Formula, Space group, System, Theory, Result
Pt3NiZn, "Cmcm, no. 63", spins ferromagnetic, optPBE-vdW, density of states within about 0.2 eV of the Fermi level 0.911 states/eV per atom; spin polarisation near the Fermi level -30.52 %; largest spin moment on one atom 0.595 μB
Ru2Ni, Cmcm, -, HSE06, elastic Debye temperature 515.5 K